First-principles data

rhombohedral Zn$_3$TeO$_6$ [R3] was studied in DFT (LDA), where its electron band mass equals 0.22 m_0. Within optB88-vdW, trigonal ordered MoS$_{0.5}$Te$_{1.5}$ [P3m1] is found to have a formation energy from the elements of -0.36 eV per atom. trigonal AgInSSe [P3m1] was studied in PBE+D3(BJ), where its formation energy from the elements equals -0.30 eV per atom. Within PBE0@PBE, Au2MgSiS4 [I-42m] (at 4 GPa) is found to have a calculated minimum direct band gap of 2.316 eV. Within revPBE+D3(BJ), Al3PAs2 [Imm2] (at 6 GPa) is found to have a calculated energy band gap of 1.40 eV. Within hybrid DFT (HSE06), a 2D sheet of WS$_2$ (biaxial in-plane strain ε = +0.5%) is found to have an electron affinity (EA) of 3.90 eV. CeO [Fm-3m] was studied in MS2 (remark: doubtful), where its density of states N(E) averaged over approximately E$_F$ ± 0.2 eV equals 1.124 states/eV per atom. Within WC, orthorhombic Nb$_3$TiO$_8$ [C222] is found to have a cell volume per atom of 11.6 A^3/atom.